First-principles data

r²SCAN gives AgRhIO6 [P-31c] a volume per atom of 12.6 Å³ per atom.
r²SCAN predicts that BaSr2Au8Sn3 [C2/m] has a shortest Au–Sn distance of 2.74 angstrom, a smallest gold–gold separation d_min of 2.79 angstrom, a shortest Sr–Au distance of 3.19 angstrom and a shortest Ba–Au distance of 3.24 angstrom.